Calculated properties

1. 3C-carborundum, nitrogen interstitial defect, net spin 1 μB at charge 0 and 0 μB at charge -1: r2SCAN (remark: one charge would lose its carrier to a band; from an extrapolated curve; such values missed their lab check) E(q = -1, R_eq of q = 0) − E(q = -1, R_eq of q = -1) 0.97 eV, S (q = -1, from the q = 0 geometry) 16
2. alpha-quartz SiO2 (P3221), C on Si's site next to F on O's site, net spin 0 μB at charge +1 and 1 μB at charge 0, in a metastable form at charge +1: DD-r2SCAN (remark: it has rearranged away from the named sites; such values missed their lab check) E(q = +1, R_eq of q = 0) − E(q = +1, R_eq of q = +1) 2.77 eV, S (q = +1, from the q = 0 geometry) 45, energy of the effective phonon mode at charge +1, 1D configuration coordinate for the +1/0 transition 58 meV, E(q = 0, R_eq of q = +1) − E(q = 0, R_eq of q = 0) 2.18 eV, S (q = 0, from the q = +1 geometry) 31, energy of the effective phonon mode at charge 0, 1D configuration coordinate for the +1/0 transition 65 meV
3. corundum (aluminum(III) oxide), vacancy-germanium pair (V(O)–Ge(Al)), net spin 1 μB at charge +2 and 0 μB at charge +1: HISS (remark: one charge is never the lowest (negative U); such values missed their lab check) E(q = +2, R_eq of q = +1) − E(q = +2, R_eq of q = +2) 2.10 eV, S (q = +2, from the q = +1 geometry) 50, energy of the effective phonon mode at charge +2, 1D configuration coordinate for the +2/+1 transition 37 meV, E(q = +1, R_eq of q = +2) − E(q = +1, R_eq of q = +1) 1.94 eV, S (q = +1, from the q = +2 geometry) 57, energy of the effective phonon mode at charge +1, 1D configuration coordinate for the +2/+1 transition 29 meV
4. rhombohedral lanthanum aluminium oxide, magnesium atom occupying an aluminum lattice site, net spin 1 μB at charge 0 and 0 μB at charge -1: HSE06 (remark: from an extrapolated curve; such values missed their lab check) E(q = 0, R_eq of q = -1) − E(q = 0, R_eq of q = 0) 0.82 eV, S (q = 0, from the q = -1 geometry) 23
5. zirconium(IV) silicate (I4_1/amd, tetragonal), lanthanum atom occupying a zirconium lattice site, net spin 2 μB at charge +1 and 1 μB at charge 0: r2SCAN (remark: less sure for a partly filled level; one charge would lose its carrier to a band; depends on the cell's size; such values missed their lab check) E(q = +1, R_eq of q = 0) − E(q = +1, R_eq of q = +1) 0.31 eV, S (q = +1, from the q = 0 geometry) 3.5, energy of the effective phonon mode at charge +1, 1D configuration coordinate for the +1/0 transition 33 meV, E(q = 0, R_eq of q = +1) − E(q = 0, R_eq of q = 0) 0.31 eV, S (q = 0, from the q = +1 geometry) 3.6, energy of the effective phonon mode at charge 0, 1D configuration coordinate for the +1/0 transition 37 meV
6. wurtzite AlN (P63mc), Ag on Al's site, net spin 1 μB at charge -1 and 0 μB at charge -2: HISS (remark: such values missed their lab check) E(q = -1, R_eq of q = -2) − E(q = -1, R_eq of q = -1) 0.75 eV, S (q = -1, from the q = -2 geometry) 16, energy of the effective phonon mode at charge -1, 1D configuration coordinate for the -1/-2 transition 40 meV, E(q = -2, R_eq of q = -1) − E(q = -2, R_eq of q = -2) 0.73 eV, S (q = -2, from the q = -1 geometry) 16, energy of the effective phonon mode at charge -2, 1D configuration coordinate for the -1/-2 transition 37 meV
7. Ge4Se3S (P-1, triclinic), palladium atom occupying a germanium lattice site, an ordered alloy, on the 2i site with 1 S + 2 Se neighbours at a mean 2.53 Å: DD-RSH-CAM (remark: may be too deep; unreliable, as a larger cell changes the relaxation energy greatly) Franck-Condon shift d_FC for capture of a hole by a center of charge -2 0.29 eV
8. HfZrO4 (Pc), C on O's site, on the O site with 1 Hf + 2 Zr neighbours at a mean 2.11 Å, net spin 0 μB at charge 0 and 1 μB at charge -1, in a metastable form at charge -1: r2SCAN (remark: one charge is never the lowest (negative U); a lower electronic state was found; such values missed their lab check) E(q = 0, R_eq of q = -1) − E(q = 0, R_eq of q = 0) 1.23 eV